Formula & Space group & System & Method & Work function φ [eV] \\
\hline
orthorhombic Ba$_{2}$KO & Cmme & (021) surface plane & r2SCAN+rVV10 & 2.41 \\
tetragonal In$_{4}$S & I4/m & (301) surface plane & r2SCAN+rVV10 & 3.98 \\
tetragonal InCo$_{2}$Nd$_{2}$ & P4/mbm & (301) surface plane & r2SCAN & 3.27 \\
trigonal ZnRh$_{3}$Sc$_{2}$ & P$\bar{3}$m1 & (10$\bar{1}$0) surface plane & r2SCAN & 3.62 \\